DFT results

Compound & Space group & Method & Remark & Highest Γ-point phonon frequency [cm⁻¹] \\
\hline
Au$_2$Al$_2$Se$_3$Te & C2, no. 5 & PBEsol & without LO-TO splitting & 358 \\